First-principles data

r2SCAN on r2SCAN+rVV10 geometries predicts that a surface Zr atom (bonded to 6 O, and to O of the adsorbate; 1.0 Å below the adsorbate-free surface's top heavy atom; one of 2 alike) beside intact adsorbed acetylacetone (enol) on bare m-ZrO2(-111) surface (surface coverage 0.75 nm⁻²) (remark: at best metastable, as a reacted form is lower) has a Bader effective charge of zirconium in the ground state of 2.68 e, a Bader charge of Zr with the core hole (hole charge included) of 2.70 e and a peak-to-peak variation of the initial-state zirconium 3d5/2 shift among like atoms of 0.17 eV.